First-principles data

| Formula | Space group | System | Functional | Result |
|---|---|---|---|---|
| triclinic SnPt4S10 | P-1 | - | DFT-r2SCAN | theoretical largest energy gap near the Fermi level 1.145 eV; theoretical E_gap (HOMO-LUMO) 1.145 eV |
| orthorhombic Ba2MgAs2 | Ibam | point defect C_{As}, 1-in-12 replacement | HISS | theoretical largest energy gap near the Fermi level 1.419 eV; theoretical E_gap (HOMO-LUMO) 1.419 eV; net μ_spin per cell 1 μB |